Within LDA, SnSi2O6 [C2] is found to have a volume of 13.0 Å³ per atom.